| Compound | Space group | Method | Result |
|---|---|---|---|
| BaCoO3 | Cmcm | r²SCAN+U | hole effective mass along [001] 5.6 m_0; mh* along b 10 m_0; hole effective mass along [100] 31 m_0 |
| LiTaSiO5 | #15 | r2SCAN | effective mass of holes at 3° to the bc-plane normal 1.9 m_0; mh at 3° to [001] 4.2 m_0; mh* along b 6.8 m_0 |
| Y6MnSi2S14 | P3 | r2SCAN | mh (∥ ab) 4.9 m_0; hole effective mass along [001] 11 m_0 |
| LiCuPaTe3 | #63 | r²SCAN+rVV10 | hole effective mass along [100] 0.30 m_0; mh* along b 2.8 m_0; hole effective mass along [001] 6.5 m_0 |
| C18H19BrO2 | #4 | r²SCAN+rVV10 | mh* along b 31 m_0 |
| TlAcBi2O6 | #146 | r2SCAN | mh (∥ ab) 4.4 m_0; hole effective mass along [001] 21 m_0 |
| C30H34O2 | #2 | r²SCAN+rVV10 | effective mass of holes in a direction inclined at 2° to [10−1] 6.2 m_0 |
| Na2BeGe2O6 | #43 | r2SCAN | mh* along b 11 m_0; hole effective mass along [100] 17 m_0; hole effective mass along [001] 20 m_0 |
| AgCuFeF6 | C2/c | r²SCAN+U | effective mass of holes in a direction inclined at 10° to [10−1] 6.5 m_0; mh* along b 29 m_0; effective mass of holes in a direction inclined at 23° to [101] 33 m_0 |
| AcBeGeH | #156 | r2SCAN | mh (∥ ab) 0.22 m_0; hole effective mass along [001] 0.75 m_0 |
| C3H4BrN3O3Pb | #33 | r²SCAN+rVV10 | hole effective mass along [001] 0.90 m_0; hole effective mass along [100] 5.5 m_0; mh* along b 26 m_0 |
| K4Na2BiSb | #187 | r²SCAN+rVV10 | mh (∥ ab) 1.3 m_0; hole effective mass along [001] 26 m_0 |